{"formula": "amorphous SiO2 (4.1 OH/nm²)", "case": "etch step (*O)SiF3 + HF(g) + HF(g) → *OH + HF(g) + SiF4(g) (HF breaking the last Si-O back bond, with a second HF as the proton's relay; once the site has reacted with 1 HF), at a site where one Si atom starts bonded to F at 1.56, F at 1.57, F at 1.57, O at 1.59 Å, 1.45 nm² cell", "xc": "HSE06-D3(BJ)//r2SCAN+rVV10", "remark": "not checked against measurements; one patch of a glass that a learned potential made; one site of one small amorphous model; the surface is metastable, as it has a lower form", "co-adsorption energy of both molecules before reaction (negative if bound) [eV]": -1.24, "reaction energy (from the separated reactants to the separated products) [eV]": -0.12, "reaction energy (from the separated reactants to the adsorbed products, before desorption) [eV]": -0.95, "desorption energy of both gaseous products [eV]": 0.83}
{"formula": "silicon (100)-(2×1) with a single hydrogen on each dimer atom", "case": "etch step (*Ge)2(*GeH)SiF + HF(g) + H2O(g) → (*Ge)2SiF2 + *GeH2 + H2O(g) (HF breaking the Si-Ge dimer bond, with H2O as the proton's relay; Ge in place of three of the site's Si neighbours), 1.18 nm² cell", "xc": "ωB97M-V//r2SCAN+rVV10", "remark": "not checked against measurements", "co-adsorption energy of both molecules before reaction (negative if bound) [eV]": -0.76, "reaction energy (from the separated reactants to the separated products) [eV]": -1.48, "reaction energy (from the separated reactants to the adsorbed products, before desorption) [eV]": -1.72, "desorption energy of the gaseous product [eV]": 0.24}